DFT results

[MACE-MPA-0 (machine-learned potential)] GaBAsSb (R3m), neutral As vacancy, 28-atom cell, from the pure elements: defect formation enthalpy ΔH_f = 1.7 eV
[PBEsol] YSc2N3 (C2/m, no. 12), neutral V_Sc center (site 1 of 2), 24-atom host supercell, chemical potentials taken from the elemental phases (remark: doubtful: it includes the strain energy of another functional's geometry): defect formation enthalpy ΔH_f = 9.7 eV
[r2SCAN] BaCdSnH2 (P3m1, no. 156), neutral V_Sn center, 40-atom host supercell, chemical potentials taken from the elemental phases: defect formation enthalpy ΔH_f = 2.2 eV
[PBE] YNbO4 (P2/c, no. 13), neutral Y_Nb center, 24-atom host supercell, chemical potentials taken from the elemental phases (remark: doubtful: it includes the strain energy of another functional's geometry): defect formation enthalpy ΔH_f = 3.7 eV
[PBE] alpha-MgPd3 (I4/mmm, no. 139), neutral Pd_Mg center, 32-atom host supercell, Pd-rich regime: defect formation enthalpy ΔH_f = -0.2 eV
[PBE] NbTi3O8 (Pmm2, no. 25), neutral V_O center (site 2 of 6), 24-atom host supercell, chemical potentials taken from the elemental phases: defect formation enthalpy ΔH_f = 6.0 eV
[PET-OMat-S (machine-learned potential)] zincblende GaP, neutral Ga_P center, 32-atom host supercell, P-rich regime: defect formation enthalpy ΔH_f = 3.4 eV
[PBE+D3(BJ)] Ga2O3 (P-1), neutral O vacancy (site 1 of 3), 30-atom cell, Ga-rich (remark: doubtful: it includes the strain energy of another functional's geometry): defect formation enthalpy ΔH_f = 0.8 eV